Calculated properties

formula & space group & case & theory & remark & result \\
\hline
a-Ca$_{0.9}$Zn$_{0.1}$O–Si interface & - & - & r2SCAN with hybrid band edges & a learned potential made the glass; this method failed its lab check & electron injection barrier 1.169 eV \\
TiO2(B) & C2/m & Ni on Ti's site, site 4i at 0.1 0 0.21 & r2SCAN with HSE06 band edges & - & number of unpaired electrons in the +4 charge state 2 \\
Li4TaNb3O12 & R3 & Nb on Ta's site, in the growth that favours it most & r2SCAN with HSE06 band edges & further charges may be stable & energy of defect formation with the Fermi level at the gap centre -0.03 eV \\
hexagonal VMnIr$_6$ & P$\bar{6}$m2, No. 187 & - & r2SCAN + spin-orbit coupling & - & magnetic anisotropy constant K 1.89 MJ/m³; anisotropy energy E$_{ani}$ 1.3 meV per magnetic atom \\
tetragonal FeCo$_3$Ir$_4$ & I4/mmm, No. 139 & 193Ir Mössbauer spectrum & DFT-r2SCAN & - & quadrupole splitting (QS) at the Ir site 1.86 mm/s; EFG V$_{zz}$ (Ir) 12.1 ×10²¹ V/m²; iridium electric field gradient (EFG) asymmetry parameter 0.02 \\
tetragonal Sr$_2$Pd$_3$AuZn$_4$ & P$\bar{4}$m2, No. 115 & - & DFT-r2SCAN & - & EFG V$_{zz}$ (Au) 21.6 ×10²¹ V/m²; gold electric field gradient (EFG) asymmetry parameter 0.00 \\
Ni14PtZn & Amm2 & - & r2SCAN + spin-orbit coupling & - & orbital moment per Pt atom (M ∥ c) 0.056 Bohr magnetons; Pt orbital moment for magnetization along the a axis 0.054 Bohr magnetons \\
I-42d CdSnP2(100) on F-43m CdS(100), fit 2 & - & - & r2SCAN+rVV10 & - & work of separation per unit interface area 1.47 J/m2; interface dipole energy -0.21 eV \\
monoclinic C$_6$H$_{18}$O$_8$P$_2$Zn & C2/c, No. 15 & hole-type charge carriers & r2SCAN + spin-orbit coupling & - & Seebeck coefficient at room temperature and a carrier concentration of 1e+21 cm⁻³ 120 μV/K \\
tetragonal RbHgClF$_2$ & P4/mmm, No. 123 & - & DFT-r2SCAN & - & modulus of the mercury nuclear quadrupole coupling e²Qq/h 35.9 MHz; Hg NQR frequency ν$_{NQR}$ (highest line) 18.0 MHz \\
tetragonal Mg$_2$IrPt$_9$ & P4/mmm, No. 123 & - & r2SCAN + spin-orbit coupling & - & orbital moment per Ir atom (M ∥ c) 0.084 Bohr magnetons; Ir orbital moment for magnetization along the a axis 0.117 Bohr magnetons \\
cubic Er$_3$Ir$_4$Ge$_{13}$ & Pm$\bar{3}$n, No. 223 & - & DFT-r2SCAN & - & EFG V$_{zz}$ (Ir) 4.83 ×10²¹ V/m²; iridium electric field gradient (EFG) asymmetry parameter 0.00; modulus of the iridium nuclear quadrupole coupling e²Qq/h 95.3 MHz; Ir NQR frequency ν$_{NQR}$ (highest line) 47.6 MHz \\
monoclinic AuV$_2$O$_6$ & C2/c, No. 15 & 197Au Mössbauer spectrum & DFT-r2SCAN & - & quadrupole splitting (QS) at the Au site 0.79 mm/s; EFG V$_{zz}$ (Au) 6.66 ×10²¹ V/m²; gold electric field gradient (EFG) asymmetry parameter 0.84 \\
ThMn12-type ZrFe$_{12}$ & - & - & r2SCAN + spin-orbit coupling & - & orbital moment per Zr atom (M ∥ c) -0.019 Bohr magnetons; Zr orbital moment for magnetization along the a axis -0.023 Bohr magnetons \\
monoclinic CaIn$_2$PaTe$_4$ & P2/m, No. 10 & - & r2SCAN+rVV10 & - & total magnetic moment per atom 0.00 μB per atom \\
tetragonal Bi$_2$O$_2$Se (103)/rhombohedral GeSb$_2$Te$_4$ (0001) & - & - & r2SCAN+rVV10 & - & interface dipole potential 0.15 eV \\
VAgSb & P4/nmm & - & r2SCAN + spin-orbit coupling & - & magnetic anisotropy constant K -0.018 MJ/m³; anisotropy energy E$_{ani}$ -0.0068 meV per magnetic atom \\
tetragonal BaCu$_2$O$_2$ & I4$_1$/amd, No. 141 & La at the Ba position (La$_{Ba}$), in the growth environment that most promotes this defect & r2SCAN with HSE06 band edges & further charges may be stable & energy of defect formation with the Fermi level at the gap centre 1.33 eV \\
tetragonal AuZn$_2$ & I4/mmm, No. 139 & 197Au Mössbauer spectrum & DFT-r2SCAN & - & quadrupole splitting (QS) at the Au site -2.23 mm/s; EFG V$_{zz}$ (Au) -21.0 ×10²¹ V/m²; gold electric field gradient (EFG) asymmetry parameter 0.00 \\
SrCa2YRh & P4/mmm & - & DFT-r2SCAN & - & total magnetic moment per atom 0.07 μB per atom \\
tetragonal Cu$_2$MnSnTe$_4$ & I$\bar{4}$2m, No. 121 & - & r2SCAN + spin-orbit coupling & - & manganese orbital moment m$_{orb}$ for the [0 −0.18 1] spin direction 0.027 Bohr magnetons; Mn orbital moment for magnetization along the a axis 0.023 Bohr magnetons \\
tetragonal CrFe$_2$Pt & P4/mmm, No. 123 & - & r2SCAN + spin-orbit coupling & - & orbital moment per Fe atom (M ∥ c) 0.060 Bohr magnetons; Fe orbital moment for magnetization along the a axis 0.064 Bohr magnetons \\
monoclinic ordered FeSe$_{1.5}$S$_{0.5}$ & Pm, No. 6 & - & DFT-r2SCAN & signs depend on the cell's orientation & nonlinear optical coefficient d$_{33}$ -7.36 pm/V \\
monoclinic Sc$_2$Cr$_2$C$_3$ & C2/m, No. 12 & - & r2SCAN + spin-orbit coupling & - & chromium orbital moment m$_{orb}$ for the [1 0 −0.80] spin direction -0.007 Bohr magnetons \\
tetragonal Mn$_2$Ni$_3$Zn & P4/mmm, No. 123 & - & r2SCAN + spin-orbit coupling & - & magnetic anisotropy constant K -0.032 MJ/m³; anisotropy energy E$_{ani}$ -0.0029 meV per magnetic atom \\
tetragonal Ba$_4$BiSbO & I4mm, No. 107 & - & HSE06 + spin-orbit coupling & - & n$_i$ at room temperature 5.8e+12 per cm³ \\
monoclinic C$_4$H$_8$Cl$_2$CoO$_2$ & C2/c, No. 15 & evaluated at temperature T = 300 K & r2SCAN+rVV10 & - & a-axis lattice thermal conductivity of a single 100 nm grain 0.57 W/(m K); grain-interior phonon thermal conductivity parallel to b at 100 nm grain size 0.84 W/(m K); lattice thermal conductivity along the c axis within a single 100 nm grain 0.91 W/(m K) \\
β-BaP$_2$O$_6$ & - & - & DFT-r2SCAN & - & root-mean-square displacement of Ba along one axis at 298 K 0.099 Å; root-mean-square displacement of P along one axis at 298 K 0.085 Å; root-mean-square displacement of O along one axis at 298 K 0.110 Å \\
glassy Fe$_{0.67}$B$_{0.19}$Nb$_{0.07}$Ti$_{0.07}$ & - & - & DFT-r2SCAN & a learned potential made the glass; the density missed its lab check & mean coordination by solid-angle shells 12.230; mean bond length by solid-angle shells 2.528 Å \\
tetragonal TaNb$_{14}$Fe & P4/mmm, No. 123 & - & DFT-r2SCAN & - & mean spins by Hirshfeld partitioning (Fe) 2.28 μB \\
orthorhombic YCuS$_2$ & P2$_1$2$_1$2$_1$, No. 19 & electrons as charge carriers & r2SCAN + spin-orbit coupling & - & maximum PF/τ at 600 K with a Seebeck coefficient of at least 100 μV/K in magnitude 26 ×10¹⁰ W/(m K² s) \\
cubic MnIrCuGa & F$\bar{4}$3m, No. 216 & 193Ir Mössbauer spectrum & DFT-r2SCAN & - & quadrupole splitting (QS) at the Ir site -0.36 mm/s; EFG V$_{zz}$ (Ir) -2.35 ×10²¹ V/m²; iridium electric field gradient (EFG) asymmetry parameter 0.00 \\